Simulation summary

Al4Si3O12 in I-42d, compare: mixture | DFT (PBEsol) | GGA-PBEsol bandgap E_g: 5.36 eV
Li2BaW2O8 in C2/c, compare: mixture | DFT (PBEsol) | GGA-PBEsol bandgap E_g: 4.95 eV
Lu2Ta3N4 in P63/mmc, compare: mixture | DFT (PBEsol) | GGA-PBEsol bandgap E_g: 0.00 eV
Ba8Fe7GaSi4O28 in P2, compare: mixture | DFT (PBEsol) | GGA-PBEsol bandgap E_g: 0.50 eV